HISS run on cobalt sulfarsenide (CoAsS) (Pmn2₁, No. 31), (010) slab, 9.1 Å film (remark: doubtful: this k-mesh is coarse for a metal) finished: work function φ = 4.8 eV
v2-sregTM run on Ni₃Sn (100) surface (I4/mmm, No. 139), 7.5 Å film finished: work function φ = 4.7 eV
DFT-HSE06 run on Ti₆VMoC₄ (R3m, No. 160), neutral C vacancy (next to 1 Mo, 4 Ti and 1 V), 24-atom cell, from the pure elements (remark: doubtful: it includes the strain energy of another functional's geometry) finished: E_form = 2.7 eV
SevenNet-0 (machine-learned potential) run on B2 VRu (Pm3̄m, No. 221), In on the vanadium site, 1 in 16 finished: energy of substitution = 0.7 eV
DFT-r2SCAN run on HfTi2C3 (I4/mmm), (100) surface, 9.4 Å film finished: electronic DOS in a window of about ±0.2 eV centered on the Fermi energy = 0.297 states/eV per atom
HISS run on ordered Sc₂Ga₀.₅Al₀.₅N (112̄0) surface (P6̄m2, No. 187), 8.0 Å film finished: electronic DOS in a window of about ±0.2 eV centered on the Fermi energy = 0.457 states/eV per atom
DFT-r2SCAN run on La₂Pd₂In (P4/mbm, No. 127), Pt on the Pd site, 1 in 12 finished: energy of substitution = -0.7 eV
OFR2 run on LaYGa2Al2 (P-3m1), neutral La vacancy, 24-atom cell finished: electronic DOS in a window of about ±0.4 eV centered on the Fermi energy = 0.574 states/eV per atom
DFT-r2SCAN run on Fe₂Co (P6̄m2, No. 187), Pd on the Co site, 1 in 18 (remark: doubtful: the cells may be in different spin or electronic states, so their differences needn't come from the stated change) finished: energy of substitution = -25.4 eV
r2SCAN+rVV10 run on Ni₈Si (I4/mmm, No. 139), neutral Ni vacancy (next to 11 Ni and 1 Si), 27-atom cell finished: electronic DOS in a window of about ±0.4 eV centered on the Fermi energy = 1.000 states/eV per atom, spin polarisation near the Fermi level = -56.40 %, net magnetic moment of the simulation cell (spin only) = 11.2 μ_B, maximum atom-resolved spin moment = 0.588 μ_B
DFT-r2SCAN run on Cs2UO2Cl4 (C2/m), neutral Cl vacancy, 36-atom cell finished: net magnetic moment of the simulation cell (spin only) = 1 μ_B, maximum atom-resolved spin moment = 0.634 μ_B
DFT-HSE06 run on D019 Fe3Ge (P63/mmc), Pb substituting for Ge, 1 in 6 (remark: doubtful: the cells may differ in a second way, such as a distortion that only some of them made, so their differences needn't come from the stated change) finished: electronic DOS in a window of about ±0.4 eV centered on the Fermi energy = 0.343 states/eV per atom, spin polarisation near the Fermi level = -31.29 %, net magnetic moment of the simulation cell (spin only) = 52.63 μ_B, maximum atom-resolved spin moment = 3.110 μ_B
HISS run on InAl₂P₂As (P6₃mc, No. 186) finished: calculated Eg (direct) = 2.152 eV
DFT-PBEsol run on Fe₃Ir (Fm3̄m, No. 225), neutral Fe-on-Ir antisite defect, 32-atom cell finished: electronic DOS in a window of about ±0.4 eV centered on the Fermi energy = 0.869 states/eV per atom, spin polarisation near the Fermi level = 4.99 %, net magnetic moment of the simulation cell (spin only) = 70.04 μ_B, maximum atom-resolved spin moment = 2.699 μ_B
DFT-HSE06 run on Y₃ScAl₂N₆ (C2/m, No. 12) finished: cell volume per atom = 12 Å3/atom
optB88-vdW run on SrLaIr₂Ge₄ (Amm2, No. 38) finished: electronic DOS in a window of about ±0.2 eV centered on the Fermi energy = 0.491 states/eV per atom
DFT-r2SCAN run on Hf₄Nb₂TiC₇ (Imm2, No. 44) finished: unit-cell edge length a = 3.220 Å, unit-cell parameter b = 4.554 Å, unit cell dimension c = 22.53 Å
DFT-PBEsol run on ScZn₂Ga₂ (I4/mmm, No. 139), Tl on the Ga site, 1 in 10 finished: energy of substitution = 1.3 eV
DFT-HSE06 run on cubic perovskite strontium ferrate(IV) finished: cell volume per atom = 11 Å3/atom
SevenNet-l3i5 (machine-learned potential) run on Ni₇Cu₂ (112̄0) surface (P3̄1m, No. 162), 4.3 Å film finished: surface energy γ = 2.0 J/m²
DFT (LDA) run on YGe₂NbO₆ (010) surface (Amm2, No. 38), 12.4 Å film finished: E_vac − E_VBM = 6.2 eV
DFT-r2SCAN run on Ti₄Ga₂AlGe₅ (C2, No. 5) finished: electronic DOS in a window of about ±0.4 eV centered on the Fermi energy = 0.427 states/eV per atom
DFT-r2SCAN run on TlAsSe₃ (P2₁, No. 4) (remark: doubtful: it includes the strain energy of another functional's geometry) finished: E_form = -0.2 eV per atom
SevenNet-0 (machine-learned potential) run on MgHfPtPd (F4̄3m, No. 216), neutral Hf-on-Pt antisite defect, 32-atom cell, from the pure elements finished: E_form = 2.9 eV